Relaxed structures from a DFT study of Ru substituting for W at the (114)[1-10] symmetric tilt grain boundary in C11b WSi2

They can include metastable forms and reference structures, such as a clean host or a free molecule. Learned potentials proposed many of the starting structures, and made any amorphous part.

A periodic cell (RuSi96W47), relaxed in r2SCAN with the first 24 atoms held:
144
Lattice="6.8128 -5.9878 0 6.8128 5.9878 0 0 0 24.0096" pbc="T T T"
Si 7.663 -3.423 0.211
Si 5.392 2.565 0.211
Si 9.934 2.565 0.211
W 2.41 -1.005 0.593
W 6.952 -1.005 0.593
W 11.494 -1.005 0.593
Si 2.732 1.498 1.086
Si 7.274 1.498 1.086
Si 11.815 1.498 1.086
Si 4.811 -1.777 1.706
Si 9.353 -1.777 1.706
Si 7.082 4.211 1.706
Si 1.899 0.114 22.129
Si 6.441 0.114 22.129
Si 10.982 0.114 22.129
Si 6.487 -2.533 22.416
Si 4.215 3.455 22.416
Si 8.757 3.455 22.416
W 6.388 -5.093 22.952
W 4.117 0.895 22.952
W 8.659 0.895 22.952
Si 4.546 -1.522 23.356
Si 9.088 -1.522 23.356
Si 6.817 4.466 23.356
W 7.201 -5.24 2.116
W 4.931 0.749 2.117
W 9.473 0.748 2.116
Si 7.103 -2.683 2.595
Si 4.832 3.305 2.596
Si 9.374 3.305 2.596
Si 2.615 -0.099 3.076
Si 7.157 -0.099 3.075
Si 11.699 -0.1 3.075
W 4.866 -3.525 3.571
W 9.408 -3.524 3.573
W 7.137 2.465 3.572
Si 4.878 -0.94 4.101
Si 9.42 -0.939 4.104
Si 7.149 5.049 4.103
Si 7.14 -4.377 4.55
Si 4.868 1.615 4.551
Si 9.41 1.612 4.55
W 2.608 -1.807 5.062
W 7.148 -1.808 5.061
W 4.878 4.179 5.066
Si 2.6 0.757 5.568
Si 7.144 0.754 5.563
Si 11.685 0.751 5.565
Si 4.873 -2.664 6.033
Si 9.415 -2.657 6.046
Si 7.144 3.33 6.042
W 0.331 -0.087 6.535
W 4.874 -0.085 6.541
W 9.415 -0.086 6.536
Si 7.144 -3.503 7.06
Si 4.871 2.494 7.061
Si 9.414 2.488 7.059
Si 2.6 -0.922 7.544
Si 7.142 -0.928 7.539
Si 11.68 -0.929 7.551
W 2.606 1.623 8.039
W 7.136 1.621 8.032
W 11.68 1.619 8.028
Si 4.867 -1.79 8.487
Si 9.397 -1.772 8.532
Si 7.13 4.219 8.525
Si 7.16 -5.23 8.983
Si 4.879 0.778 8.956
Si 9.421 0.77 8.982
W 7.11 -2.649 9.482
W 4.831 3.329 9.507
W 9.391 3.35 9.49
Si 2.627 -0.116 10.142
Si 7.15 -0.125 10.085
Si 11.697 -0.134 10.133
Si 4.857 -3.477 10.399
Si 9.403 -3.455 10.441
Si 7.132 2.521 10.408
Ru 4.942 -0.938 10.794
W 9.448 -0.879 10.97
W 7.223 5.083 10.955
Si 6.806 -4.46 11.342
Si 4.519 1.391 11.355
Si 9.095 1.567 11.358
Si 8.208 -2.564 12.249
Si 3.741 -2.506 12.203
Si 5.924 3.394 12.197
W 2.071 1.026 12.636
W 6.702 0.984 12.559
W 11.223 1.028 12.591
Si 1.832 -1.486 13.082
Si 6.353 -1.512 13.086
Si 10.905 -1.495 13.089
Si 6.545 -4.187 13.707
Si 4.254 1.783 13.697
Si 8.816 1.776 13.713
W 4.173 -0.754 14.108
W 8.721 -0.737 14.139
W 6.431 5.239 14.107
Si 4.257 -3.302 14.6
Si 8.792 -3.298 14.614
Si 6.523 2.685 14.58
Si 1.929 0.103 15.079
Si 6.477 0.096 15.074
Si 11.019 0.1 15.082
W 6.492 -2.464 15.593
W 4.221 3.522 15.575
W 8.764 3.529 15.561
Si 6.478 -5.046 16.103
Si 4.209 0.942 16.101
Si 8.752 0.942 16.106
Si 4.216 -1.61 16.549
Si 6.488 4.373 16.547
Si 8.761 -1.611 16.565
W 8.75 -4.183 17.069
W 6.477 1.809 17.058
W 11.017 1.808 17.067
Si 1.937 -0.759 17.567
Si 6.479 -0.755 17.57
Si 11.023 -0.757 17.567
Si 6.479 -3.329 18.048
Si 4.208 2.656 18.047
Si 8.749 2.657 18.044
W 4.204 0.083 18.533
W 8.748 0.084 18.539
W 13.289 0.082 18.532
Si 4.204 -2.489 19.064
Si 8.746 -2.49 19.067
Si 6.475 3.498 19.062
Si 1.935 0.922 19.547
Si 6.477 0.924 19.544
Si 11.021 0.923 19.546
W 1.929 -1.628 20.031
W 6.471 -1.629 20.035
W 11.014 -1.629 20.032
Si 6.486 -4.224 20.522
Si 4.215 1.764 20.522
Si 8.757 1.766 20.522
Si 4.182 -0.767 20.982
Si 8.725 -0.766 20.983
Si 6.454 5.221 20.982
W 4.236 -3.346 21.502
W 8.778 -3.347 21.502
W 6.507 2.642 21.501

A periodic cell (RuSi96W47), relaxed in r2SCAN with the first 24 atoms held:
144
Lattice="6.8128 -5.9878 0 6.8128 5.9878 0 0 0 24.0096" pbc="T T T"
Si 7.663 -3.423 0.211
Si 5.392 2.565 0.211
Si 9.934 2.565 0.211
W 2.41 -1.005 0.593
W 6.952 -1.005 0.593
W 11.494 -1.005 0.593
Si 2.732 1.498 1.086
Si 7.274 1.498 1.086
Si 11.815 1.498 1.086
Si 4.811 -1.777 1.706
Si 9.353 -1.777 1.706
Si 7.082 4.211 1.706
Si 1.899 0.114 22.129
Si 6.441 0.114 22.129
Si 10.982 0.114 22.129
Si 6.487 -2.533 22.416
Si 4.215 3.455 22.416
Si 8.757 3.455 22.416
W 6.388 -5.093 22.952
W 4.117 0.895 22.952
W 8.659 0.895 22.952
Si 4.546 -1.522 23.356
Si 9.088 -1.522 23.356
Si 6.817 4.466 23.356
W 7.21 -5.239 2.118
W 4.94 0.748 2.117
W 9.482 0.749 2.118
Si 7.111 -2.683 2.597
Si 4.84 3.304 2.597
Si 9.382 3.305 2.598
Si 2.626 -0.099 3.077
Si 7.169 -0.099 3.077
Si 11.711 -0.1 3.077
W 4.879 -3.525 3.571
W 9.421 -3.524 3.572
W 7.15 2.464 3.572
Si 4.895 -0.94 4.102
Si 9.437 -0.94 4.103
Si 7.166 5.048 4.106
Si 7.157 -4.376 4.553
Si 4.885 1.612 4.551
Si 9.427 1.612 4.552
W 2.627 -1.808 5.067
W 7.17 -1.809 5.066
W 4.897 4.178 5.066
Si 2.624 0.752 5.569
Si 7.166 0.754 5.566
Si 11.707 0.753 5.567
Si 4.898 -2.662 6.042
Si 9.438 -2.663 6.045
Si 7.167 3.328 6.047
W 0.357 -0.087 6.54
W 4.899 -0.088 6.531
W 9.441 -0.089 6.535
Si 7.172 -3.504 7.066
Si 4.902 2.481 7.062
Si 9.443 2.485 7.064
Si 7.17 -0.926 7.546
Si 11.712 -0.931 7.542
Si 2.628 -0.926 7.554
W 2.632 1.616 8.043
W 7.178 1.623 8.035
W 11.717 1.622 8.031
Si 4.887 -1.783 8.512
Si 9.431 -1.774 8.516
Si 7.162 4.22 8.534
Si 7.191 -5.221 8.994
Si 4.936 0.748 8.968
Si 9.462 0.759 8.978
W 7.146 -2.654 9.51
W 4.864 3.329 9.499
W 9.406 3.332 9.509
Si 7.214 -0.114 10.144
Si 11.736 -0.117 10.107
Si 2.659 -0.134 10.156
Si 4.881 -3.474 10.424
Si 9.439 -3.449 10.411
Si 7.148 2.526 10.425
W 5.008 -0.937 10.931
W 9.538 -0.919 10.945
W 7.215 5.105 10.96
Si 4.518 1.446 11.326
Si 6.855 -4.461 11.382
Si 9.085 1.498 11.362
Si 3.681 -2.557 12.215
Si 8.218 -2.559 12.209
Si 5.935 3.41 12.203
W 6.608 1.009 12.629
W 11.237 0.986 12.587
Ru 2.09 1.103 12.701
Si 6.339 -1.499 13.09
Si 10.883 -1.513 13.099
Si 1.804 -1.438 13.063
Si 6.519 -4.197 13.726
Si 4.233 1.792 13.706
Si 8.772 1.799 13.693
W 4.148 -0.727 14.095
W 8.676 -0.748 14.11
W 6.372 5.234 14.125
Si 4.227 -3.299 14.593
Si 8.766 -3.282 14.614
Si 6.489 2.689 14.597
Si 1.898 0.106 15.063
Si 6.449 0.104 15.083
Si 10.982 0.109 15.08
W 6.47 -2.465 15.572
W 4.188 3.525 15.574
W 8.736 3.532 15.56
Si 6.45 -5.054 16.105
Si 4.18 0.948 16.097
Si 8.724 0.948 16.099
Si 4.19 -1.606 16.538
Si 8.733 -1.605 16.555
Si 6.459 4.376 16.554
W 8.723 -4.178 17.056
W 6.455 1.81 17.067
W 10.992 1.812 17.061
Si 1.917 -0.753 17.562
Si 6.458 -0.754 17.569
Si 11 -0.753 17.57
Si 6.457 -3.329 18.046
Si 4.186 2.658 18.048
Si 8.729 2.662 18.042
W 4.187 0.085 18.529
W 8.729 0.085 18.532
W 13.27 0.085 18.535
Si 4.188 -2.487 19.061
Si 8.73 -2.488 19.064
Si 6.459 3.499 19.064
Si 1.921 0.923 19.545
Si 6.464 0.924 19.546
Si 11.005 0.925 19.545
W 1.918 -1.627 20.029
W 6.46 -1.628 20.03
W 11.001 -1.627 20.031
Si 6.476 -4.222 20.522
Si 4.205 1.766 20.521
Si 8.748 1.767 20.521
Si 4.174 -0.766 20.981
Si 8.717 -0.766 20.982
Si 6.446 5.221 20.982
W 4.23 -3.345 21.499
W 8.772 -3.345 21.5
W 6.501 2.642 21.501

A periodic cell (RuSi96W47), relaxed in r2SCAN with the first 24 atoms held:
144
Lattice="6.8128 -5.9878 0 6.8128 5.9878 0 0 0 24.0096" pbc="T T T"
Si 7.663 -3.423 0.211
Si 5.392 2.565 0.211
Si 9.934 2.565 0.211
W 2.41 -1.005 0.593
W 6.952 -1.005 0.593
W 11.494 -1.005 0.593
Si 2.732 1.498 1.086
Si 7.274 1.498 1.086
Si 11.815 1.498 1.086
Si 4.811 -1.777 1.706
Si 9.353 -1.777 1.706
Si 7.082 4.211 1.706
Si 1.899 0.114 22.129
Si 6.441 0.114 22.129
Si 10.982 0.114 22.129
Si 6.487 -2.533 22.416
Si 4.215 3.455 22.416
Si 8.757 3.455 22.416
W 6.388 -5.093 22.952
W 4.117 0.895 22.952
W 8.659 0.895 22.952
Si 4.546 -1.522 23.356
Si 9.088 -1.522 23.356
Si 6.817 4.466 23.356
W 7.2 -5.235 2.112
W 4.929 0.753 2.112
W 9.472 0.753 2.112
Si 7.102 -2.677 2.595
Si 4.831 3.31 2.596
Si 9.373 3.311 2.596
Si 2.612 -0.092 3.076
Si 7.155 -0.091 3.075
Si 11.697 -0.093 3.075
W 4.864 -3.516 3.568
W 9.405 -3.515 3.569
W 7.134 2.473 3.569
Si 4.875 -0.928 4.101
Si 9.417 -0.928 4.101
Si 7.146 5.059 4.103
Si 7.137 -4.365 4.549
Si 9.407 1.624 4.55
Si 4.864 1.624 4.55
W 2.602 -1.794 5.06
W 7.146 -1.795 5.056
W 4.875 4.193 5.06
Si 2.595 0.77 5.566
Si 7.139 0.771 5.566
Si 11.681 0.769 5.561
Si 4.868 -2.642 6.038
Si 9.41 -2.642 6.042
Si 7.138 3.345 6.046
W 0.325 -0.07 6.535
W 4.866 -0.066 6.527
W 9.411 -0.068 6.529
Si 7.137 -3.48 7.054
Si 4.865 2.506 7.063
Si 9.408 2.508 7.062
Si 2.59 -0.906 7.544
Si 7.135 -0.902 7.536
Si 11.676 -0.91 7.537
W 2.595 1.643 8.029
W 7.135 1.648 8.034
W 11.673 1.642 8.018
Si 4.852 -1.747 8.51
Si 9.396 -1.744 8.521
Si 7.123 4.236 8.532
Si 7.143 -5.196 8.978
Si 4.875 0.788 8.979
Si 9.411 0.788 8.978
W 7.108 -2.625 9.459
W 4.833 3.367 9.505
W 9.375 3.362 9.495
Si 2.595 -0.108 10.109
Si 7.153 -0.106 10.129
Si 11.689 -0.098 10.08
Si 4.878 -3.438 10.394
Si 9.374 -3.431 10.422
Si 7.138 2.551 10.43
W 4.907 -0.872 10.931
W 9.457 -0.881 10.946
W 7.17 5.136 10.978
Si 6.872 -4.376 11.345
Si 4.55 1.544 11.348
Si 9.119 1.552 11.379
Si 3.727 -2.585 12.231
Si 5.912 3.421 12.224
Si 8.31 -2.528 12.336
W 11.386 1.011 12.507
W 2.164 1.016 12.602
W 6.7 0.999 12.606
Si 6.347 -1.521 13.027
Si 1.824 -1.51 13.069
Si 10.826 -1.453 13.078
Si 6.607 -4.206 13.716
Si 8.853 1.647 13.747
Si 4.3 1.78 13.716
W 4.182 -0.76 14.115
W 6.431 5.229 14.114
Ru 8.673 -0.838 14.297
Si 4.284 -3.329 14.573
Si 8.82 -3.35 14.643
Si 6.548 2.667 14.591
Si 11.012 0.088 15.048
Si 1.939 0.064 15.076
Si 6.478 0.075 15.073
W 6.502 -2.484 15.588
W 4.219 3.521 15.579
W 8.78 3.491 15.568
Si 6.48 -5.069 16.103
Si 4.217 0.925 16.108
Si 8.749 0.927 16.141
Si 4.228 -1.632 16.547
Si 8.755 -1.648 16.606
Si 6.495 4.356 16.551
W 8.756 -4.203 17.072
W 6.486 1.787 17.061
W 11.014 1.786 17.052
Si 1.943 -0.778 17.565
Si 6.481 -0.772 17.568
Si 11.025 -0.769 17.566
Si 6.478 -3.346 18.046
Si 4.213 2.644 18.05
Si 8.753 2.647 18.048
W 4.208 0.067 18.536
W 8.749 0.069 18.537
W 13.293 0.069 18.534
Si 4.206 -2.502 19.063
Si 8.748 -2.507 19.077
Si 6.478 3.487 19.064
Si 6.478 0.912 19.549
Si 11.023 0.913 19.544
Si 1.939 0.907 19.551
W 1.932 -1.64 20.029
W 6.474 -1.639 20.034
W 11.016 -1.637 20.034
Si 6.487 -4.231 20.523
Si 4.217 1.757 20.524
Si 8.759 1.759 20.525
Si 4.185 -0.774 20.983
Si 8.726 -0.775 20.987
Si 6.455 5.215 20.983
W 4.237 -3.351 21.498
W 8.779 -3.353 21.502
W 6.508 2.637 21.499

A periodic cell (RuSi96W47), relaxed in r2SCAN with the first 24 atoms held:
144
Lattice="6.8128 -5.9878 0 6.8128 5.9878 0 0 0 24.0096" pbc="T T T"
Si 7.663 -3.423 0.211
Si 5.392 2.565 0.211
Si 9.934 2.565 0.211
W 2.41 -1.005 0.593
W 6.952 -1.005 0.593
W 11.494 -1.005 0.593
Si 2.732 1.498 1.086
Si 7.274 1.498 1.086
Si 11.815 1.498 1.086
Si 4.811 -1.777 1.706
Si 9.353 -1.777 1.706
Si 7.082 4.211 1.706
Si 1.899 0.114 22.129
Si 6.441 0.114 22.129
Si 10.982 0.114 22.129
Si 6.487 -2.533 22.416
Si 4.215 3.455 22.416
Si 8.757 3.455 22.416
W 6.388 -5.093 22.952
W 4.117 0.895 22.952
W 8.659 0.895 22.952
Si 4.546 -1.522 23.356
Si 9.088 -1.522 23.356
Si 6.817 4.466 23.356
W 7.201 -5.239 2.118
W 4.931 0.749 2.118
W 9.473 0.749 2.118
Si 7.102 -2.683 2.592
Si 4.832 3.305 2.594
Si 9.374 3.306 2.594
Si 2.615 -0.098 3.074
Si 7.157 -0.097 3.072
Si 11.699 -0.099 3.073
W 4.866 -3.523 3.571
W 9.407 -3.522 3.572
W 7.137 2.465 3.572
Si 4.876 -0.936 4.098
Si 9.422 -0.937 4.099
Si 7.149 5.049 4.101
Si 7.139 -4.374 4.545
Si 4.868 1.616 4.547
Si 9.41 1.615 4.547
W 2.609 -1.807 5.062
W 7.148 -1.805 5.07
W 4.877 4.18 5.064
Si 2.6 0.756 5.564
Si 7.145 0.762 5.559
Si 11.685 0.754 5.561
Si 4.873 -2.655 6.038
Si 9.414 -2.657 6.04
Si 7.145 3.332 6.04
W 0.332 -0.083 6.532
W 4.877 -0.083 6.534
W 9.41 -0.089 6.534
Si 7.139 -3.509 7.037
Si 4.871 2.489 7.061
Si 9.415 2.492 7.058
Si 2.596 -0.919 7.542
Si 7.14 -0.916 7.522
Si 11.682 -0.924 7.54
W 2.58 1.637 8.043
W 7.147 1.616 8.029
W 11.699 1.631 8.03
Si 4.849 -1.764 8.507
Si 9.409 -1.772 8.509
Si 7.125 4.216 8.523
Si 7.155 -5.24 8.973
Si 4.893 0.766 8.976
Si 9.425 0.768 8.97
Ru 7.096 -2.653 9.407
W 4.833 3.337 9.489
W 9.383 3.345 9.483
Si 2.64 -0.122 10.139
Si 7.189 -0.099 10.122
Si 11.706 -0.125 10.12
Si 4.859 -3.465 10.405
Si 9.368 -3.436 10.43
Si 7.135 2.534 10.415
W 4.994 -0.927 10.916
W 9.467 -0.907 10.919
W 7.217 5.105 10.943
Si 6.821 -4.437 11.352
Si 4.517 1.501 11.352
Si 9.101 1.531 11.35
Si 3.708 -2.561 12.229
Si 5.956 3.42 12.22
Si 8.344 -2.546 12.354
W 2.111 1.026 12.609
W 6.659 1.006 12.602
W 11.245 1.01 12.574
Si 1.823 -1.492 13.077
Si 6.387 -1.504 13.072
Si 10.907 -1.484 13.089
Si 6.558 -4.209 13.72
Si 4.276 1.777 13.712
Si 8.815 1.783 13.706
W 4.18 -0.75 14.11
W 8.712 -0.739 14.14
W 6.441 5.244 14.123
Si 4.262 -3.303 14.596
Si 8.806 -3.317 14.641
Si 6.525 2.686 14.601
Si 1.94 0.093 15.081
Si 6.476 0.098 15.082
Si 11.023 0.101 15.08
W 6.494 -2.463 15.575
W 4.223 3.525 15.579
W 8.766 3.525 15.569
Si 6.481 -5.052 16.109
Si 4.213 0.938 16.108
Si 8.752 0.943 16.111
Si 4.219 -1.614 16.55
Si 8.759 -1.611 16.566
Si 6.491 4.373 16.558
W 8.751 -4.184 17.074
W 6.477 1.806 17.068
W 11.02 1.807 17.064
Si 1.94 -0.759 17.569
Si 6.48 -0.757 17.571
Si 11.023 -0.757 17.571
Si 6.48 -3.332 18.049
Si 8.751 2.656 18.048
Si 4.21 2.656 18.051
W 4.206 0.081 18.536
W 8.748 0.082 18.54
W 13.29 0.082 18.537
Si 4.205 -2.491 19.065
Si 8.746 -2.492 19.069
Si 6.476 3.497 19.066
Si 6.478 0.922 19.548
Si 11.02 0.922 19.547
Si 1.937 0.92 19.551
W 1.93 -1.63 20.033
W 6.472 -1.629 20.034
W 11.014 -1.629 20.035
Si 6.486 -4.223 20.523
Si 4.216 1.764 20.524
Si 8.758 1.764 20.524
Si 4.184 -0.768 20.983
Si 8.725 -0.767 20.984
Si 6.454 5.22 20.984
W 4.236 -3.347 21.502
W 8.778 -3.347 21.503
W 6.507 2.641 21.502

A periodic cell (RuSi96W47), relaxed in r2SCAN with the first 24 atoms held:
144
Lattice="6.8128 -5.9878 0 6.8128 5.9878 0 0 0 24.0096" pbc="T T T"
Si 7.663 -3.423 0.211
Si 5.392 2.565 0.211
Si 9.934 2.565 0.211
W 2.41 -1.005 0.593
W 6.952 -1.005 0.593
W 11.494 -1.005 0.593
Si 2.732 1.498 1.086
Si 7.274 1.498 1.086
Si 11.815 1.498 1.086
Si 4.811 -1.777 1.706
Si 9.353 -1.777 1.706
Si 7.082 4.211 1.706
Si 1.899 0.114 22.129
Si 6.441 0.114 22.129
Si 10.982 0.114 22.129
Si 6.487 -2.533 22.416
Si 4.215 3.455 22.416
Si 8.757 3.455 22.416
W 6.388 -5.093 22.952
W 4.117 0.895 22.952
W 8.659 0.895 22.952
Si 4.546 -1.522 23.356
Si 9.088 -1.522 23.356
Si 6.817 4.466 23.356
W 7.204 -5.239 2.114
W 4.933 0.749 2.114
W 9.475 0.749 2.114
Si 7.105 -2.682 2.595
Si 4.835 3.306 2.595
Si 9.376 3.306 2.595
Si 2.617 -0.097 3.075
Si 7.16 -0.098 3.075
Si 11.701 -0.098 3.076
W 4.87 -3.523 3.568
W 9.411 -3.522 3.569
W 7.141 2.465 3.568
Si 4.882 -0.937 4.101
Si 9.425 -0.937 4.102
Si 7.154 5.051 4.102
Si 7.144 -4.373 4.549
Si 4.873 1.615 4.549
Si 9.415 1.614 4.549
W 2.613 -1.806 5.061
W 7.154 -1.806 5.061
W 4.884 4.182 5.062
Si 2.608 0.758 5.565
Si 7.15 0.757 5.563
Si 11.691 0.757 5.566
Si 4.879 -2.658 6.041
Si 9.421 -2.657 6.043
Si 7.151 3.331 6.042
W 0.338 -0.082 6.531
W 4.881 -0.082 6.528
W 9.422 -0.083 6.532
Si 7.15 -3.5 7.06
Si 4.881 2.49 7.06
Si 9.422 2.489 7.059
Si 2.606 -0.922 7.542
Si 7.148 -0.924 7.539
Si 11.689 -0.924 7.545
W 2.611 1.627 8.032
W 7.153 1.628 8.029
W 11.692 1.626 8.031
Si 4.863 -1.769 8.51
Si 9.404 -1.768 8.521
Si 7.135 4.219 8.517
Si 7.169 -5.226 8.976
Si 4.896 0.765 8.972
Si 9.438 0.765 8.977
W 7.113 -2.646 9.494
W 4.84 3.342 9.501
W 9.384 3.342 9.492
Si 2.636 -0.117 10.134
Si 7.178 -0.118 10.113
Si 11.712 -0.122 10.134
Si 4.861 -3.456 10.415
Si 9.394 -3.454 10.42
Si 7.132 2.529 10.415
W 4.963 -0.899 10.928
W 7.229 5.084 10.945
W 9.481 -0.905 10.954
Si 6.804 -4.476 11.336
Si 4.528 1.508 11.345
Si 9.085 1.521 11.343
Si 3.697 -2.557 12.219
Si 5.951 3.42 12.216
Si 8.235 -2.572 12.254
W 2.083 1.013 12.643
W 6.663 1.002 12.606
W 11.198 1.023 12.621
Si 6.337 -1.496 13.044
Si 1.814 -1.505 13.081
Si 10.89 -1.495 13.08
Si 6.544 -4.194 13.701
Si 4.261 1.778 13.703
Si 8.82 1.775 13.702
W 4.187 -0.757 14.139
W 6.431 5.255 14.127
W 8.678 -0.764 14.15
Si 4.243 -3.302 14.6
Si 8.812 -3.313 14.609
Si 6.517 2.686 14.602
Si 1.927 0.094 15.085
Si 6.462 0.104 15.076
Si 11.008 0.097 15.079
Ru 6.478 -2.471 15.606
W 4.211 3.522 15.579
W 8.759 3.523 15.577
Si 6.473 -5.068 16.107
Si 4.204 0.939 16.106
Si 8.741 0.936 16.106
Si 6.483 4.369 16.55
Si 4.201 -1.615 16.56
Si 8.758 -1.613 16.561
W 8.727 -4.171 17.062
W 6.47 1.792 17.067
W 11.031 1.817 17.056
Si 1.933 -0.758 17.57
Si 6.472 -0.75 17.581
Si 11.017 -0.757 17.57
Si 4.203 2.657 18.048
Si 8.746 2.656 18.047
Si 6.475 -3.341 18.06
W 4.204 0.079 18.528
W 8.739 0.079 18.53
W 13.284 0.08 18.533
Si 4.2 -2.491 19.065
Si 8.742 -2.491 19.066
Si 6.471 3.496 19.067
Si 1.931 0.92 19.549
Si 11.018 0.92 19.548
Si 6.474 0.925 19.552
W 1.927 -1.631 20.031
W 6.468 -1.628 20.019
W 11.009 -1.63 20.031
Si 6.484 -4.224 20.526
Si 4.213 1.764 20.525
Si 8.755 1.764 20.525
Si 4.178 -0.768 20.986
Si 8.725 -0.768 20.985
Si 6.452 5.218 20.984
W 4.235 -3.347 21.497
W 8.776 -3.347 21.497
W 6.505 2.639 21.496

A slab (RuSi96W47), relaxed in r2SCAN with the first 24 atoms held:
144
Lattice="6.8128 -5.9878 0 6.8128 5.9878 0 0 0 37.21" pbc="T T F"
Si 1.984 0.124 16.901
Si 6.526 0.124 16.901
Si 11.068 0.124 16.901
Si 6.538 -2.527 17.208
Si 4.267 3.461 17.208
Si 8.809 3.461 17.208
W 6.48 -5.102 17.763
W 4.209 0.886 17.763
W 8.751 0.886 17.763
Si 4.564 -1.54 18.155
Si 9.106 -1.54 18.155
Si 6.835 4.448 18.155
Si 7.688 -3.392 19.041
Si 5.416 2.596 19.041
Si 9.958 2.596 19.041
W 2.389 -0.975 19.374
W 6.931 -0.975 19.374
W 11.473 -0.975 19.374
Si 2.749 1.519 19.88
Si 7.291 1.519 19.88
Si 11.833 1.519 19.88
Si 4.812 -1.76 20.519
Si 9.355 -1.76 20.519
Si 7.083 4.228 20.519
Si 6.554 -5.511 6.496
Si 4.283 0.477 6.496
Si 8.825 0.477 6.496
W 2.011 0.802 7.521
W 6.553 0.802 7.521
W 11.095 0.802 7.521
Si 1.989 -1.669 7.926
Si 6.531 -1.669 7.926
Si 11.073 -1.669 7.926
Si 6.547 -4.018 8.267
Si 4.276 1.97 8.267
Si 8.818 1.97 8.267
W 4.269 -0.77 8.922
W 8.811 -0.77 8.922
W 6.54 5.218 8.922
Si 4.272 -3.313 9.293
Si 8.814 -3.313 9.293
Si 6.543 2.674 9.293
Si 1.999 0.069 9.886
Si 6.541 0.069 9.886
Si 11.083 0.069 9.886
W 6.542 -2.485 10.414
W 4.271 3.503 10.414
W 8.813 3.503 10.414
Si 6.541 -5.044 10.832
Si 4.27 0.944 10.832
Si 8.812 0.944 10.832
Si 4.27 -1.64 11.351
Si 8.812 -1.64 11.351
Si 6.541 4.347 11.351
W 8.813 -4.191 11.863
W 6.542 1.797 11.863
W 11.084 1.797 11.863
Si 2 -0.769 12.36
Si 6.541 -0.769 12.36
Si 11.083 -0.769 12.36
Si 6.542 -3.347 12.845
Si 4.271 2.641 12.845
Si 8.813 2.641 12.845
W 4.27 0.079 13.333
W 8.812 0.079 13.333
W 13.354 0.079 13.333
Si 4.269 -2.494 13.857
Si 8.811 -2.494 13.857
Si 6.54 3.494 13.857
Si 2.001 0.923 14.329
Si 6.542 0.923 14.329
Si 11.084 0.923 14.329
W 1.998 -1.629 14.84
W 6.54 -1.629 14.84
W 11.082 -1.629 14.84
Si 6.549 -4.224 15.323
Si 4.278 1.764 15.322
Si 8.82 1.764 15.322
Si 4.258 -0.766 15.773
Si 8.8 -0.766 15.773
Si 6.529 5.222 15.773
W 4.295 -3.345 16.298
W 8.837 -3.345 16.298
W 6.566 2.643 16.298
W 7.211 -5.219 20.922
W 4.939 0.768 20.922
W 9.481 0.769 20.922
Si 7.103 -2.66 21.408
Si 4.833 3.328 21.407
Si 9.376 3.327 21.408
Si 2.625 -0.078 21.881
Si 7.165 -0.078 21.881
Si 11.707 -0.077 21.882
W 4.871 -3.505 22.366
W 9.414 -3.504 22.367
W 7.141 2.484 22.367
Si 4.888 -0.916 22.923
Si 9.429 -0.915 22.921
Si 7.16 5.074 22.921
Si 7.147 -4.355 23.366
Si 4.876 1.633 23.364
Si 9.419 1.633 23.367
W 2.619 -1.787 23.858
W 7.163 -1.787 23.858
W 4.891 4.203 23.858
Si 2.608 0.773 24.375
Si 7.158 0.773 24.374
Si 11.695 0.774 24.382
Si 9.428 -2.64 24.85
Si 7.158 3.348 24.849
Si 4.887 -2.641 24.852
W 0.347 -0.068 25.352
W 4.886 -0.069 25.356
W 9.424 -0.069 25.352
Si 7.155 -3.502 25.864
Si 4.886 2.496 25.86
Si 9.431 2.486 25.864
Si 2.618 -0.918 26.383
Si 7.153 -0.918 26.383
Si 11.699 -0.913 26.382
W 2.622 1.64 26.791
W 7.153 1.64 26.791
W 11.7 1.633 26.79
Si 4.887 -1.804 27.324
Si 9.427 -1.79 27.331
Si 7.161 4.198 27.331
Si 7.15 -5.175 27.924
Si 4.887 0.836 27.896
Si 9.436 0.812 27.924
W 7.166 -2.638 28.285
W 9.421 3.349 28.284
W 4.888 3.375 28.284
Si 2.63 0.135 28.941
Si 7.145 0.134 28.941
Si 11.7 0.163 28.971
Si 9.461 -3.521 29.28
Si 4.892 -3.441 29.33
Si 7.13 2.468 29.279
Ru 4.888 -1.001 29.552
W 9.395 -1.058 29.702
W 7.197 4.93 29.702
Si 2.737 -1.409 30.661
Si 7.041 -1.412 30.661
Si 11.702 -1.383 30.694
